DFT results

compound, symmetry, case, theory, remark, result
wurtzite AlN, P63mc, Sc on Al's site next to interstitial N, HSE06 hybrid DFT, -, total magnetization for charge state q = +2 1 μB; total magnetization for charge state q = +1 2 μB; total magnetization for charge state q = 0 1 μB; total magnetization for charge state q = -1 0 μB; total magnetization for charge state q = -3 0 μB
α-AgI3O8, -, "V_O, Wyckoff position 4c at (0.08, 0.25, 0.41), chemical potentials set by the host's decomposition phases", r2SCAN with HSE06 band edges, further charges may be stable, formation energy in the +2 charge state with the Fermi level at the valence band maximum -0.87 eV; formation energy in the +1 charge state with the Fermi level at the valence band maximum 0.47 eV; formation energy in the 0 charge state with the Fermi level at the valence band maximum 1.55 eV
triple perovskite Nb2CoBa3O9 (10-11), -, "outermost layer a half-occupied layer of CoO2, subsurface BaO, from the bulk band edges", r2SCAN+U, -, electron affinity 2.61 eV
monoclinic Ti4NiS8, #12, -, r2SCAN meta-GGA, -, computed band gap E_g 0.00 eV